First-principles data

Calculations on the planar fault in NiAl (CsCl prototype, starting configuration 1/2[1 -1 1](2 3 1) APB, resulting shift ≈ [0.35 -0.38 0.46]) with DFT-r2SCAN (remark: it slid to another displacement vector as it relaxed) yield an interfacial excess volume per unit area of 0.20 Å, a closest Al-Al approach of 2.66 Å, a minimum Al-Ni distance of 2.44 Å and a closest Ni-Ni approach of 2.58 Å.